DFT results

HSE12 run on Hf₂PtSe₇TeZr (Pm, #6) (remark: doubtful: it includes the strain energy of another functional's geometry) finished: ΔE_mix vs. Pm Hf₂Zr₂Se₇Te and Pm Hf₂Pt₂Se₇Te = 25.81 meV/atom